[ωB97M-V//ωB97X-D3(BJ)] the gas-phase dissociation RhOCl⁺ → RhCl + O⁺ (remark: not checked against measurements; a ground state's spin is unsure): dissociation energy at 0 K = 7.29 eV
[ωB97M-V//ωB97X-D3(BJ)] gas-phase dissociation Pd(allyl)(NH2)⁺ → Pd(NH2) + allyl⁺ (remark: not checked against measurements; unsure, as CCSD(T) disagrees): dissociation energy at 0 K = 3.17 eV
[ωB97M-V//ωB97X-D3(BJ)] gas-phase release of a singly charged chlorine cation from TeCl(NH2)⁺ to form Te(NH2) (remark: not checked against measurements): dissociation energy at 0 K = 7.37 eV
[ωB97M-V//ωB97X-D3(BJ)] gas-phase dissociation Nb(OMe)⁻ → Nb + OCH3⁻ (remark: not checked against measurements): dissociation energy at 0 K = 3.38 eV